Simulation summary

When a two-dimensional crystal of ordered Sn₀.₃₇₅Ge₀.₆₂₅S₀.₅Se₀.₅ (+3% biaxial strain in its plane) is calculated with LDA+SOC (remark: doubtful), the E_vac − E_VBM is 5.17 eV.
When a sheet of WSSe is calculated with DFT-LDA (remark: doubtful), the E_vac − E_VBM is 6.03 eV.
When a sheet of Sb6STe8 is calculated with GGA-PBE, the E_vac − E_VBM is 4.86 eV.
When a sheet of WMoO6 is calculated with MS2 (remark: doubtful), the E_vac − E_VBM is 8.30 eV.
We ran PW91 on a sheet of Sn4S5Se3 (+1% uniaxial strain in its plane, at right angles to a shortest lattice vector) (remark: doubtful) and found that its E_vac − E_VBM is 6.19 eV.
When a two-dimensional crystal of molybdenum disulfide is calculated with WC, the E_vac − E_VBM is 5.96 eV.
When a two-dimensional crystal of indium monotelluride is calculated with HSE06@PBE, the E_vac − E_VBM is 5.74 eV.
We ran HSE06 hybrid DFT on a two-dimensional crystal of titanium disulfide and found that its E_vac − E_VBM is 6.25 eV.
When a two-dimensional crystal of SnZrS₄ is calculated with DFT-LDA, the E_vac − E_VBM is 6.75 eV.
We ran GGA-PBE on a two-dimensional crystal of ScLiCl₄ and found that its E_vac − E_VBM is 7.88 eV.
When a two-dimensional crystal of tungsten ditelluride (-0.8% uniaxial strain in its plane, at right angles to a shortest lattice vector) is calculated with r2SCAN meta-GGA, the E_vac − E_VBM is 4.79 eV.
We ran HSE06 hybrid DFT on a two-dimensional crystal of gallium telluride and found that its E_vac − E_VBM is 5.72 eV.